Computed values

Boltzmann equation in the hybrid HSE06 predicts that MgVO3 [Cmcm] (remark: without scattering by spins) has a ratio of the best direction's lattice thermal conductivity to the worst's at 600 K by the Boltzmann equation in HSE06 of 1.35, a lattice thermal conductivity in its worst direction at 600 K by the Boltzmann equation in HSE06 of 5.48 W/(m K) and a mean lattice thermal conductivity in HSE06 at 600 K of 6.6 W/(m K).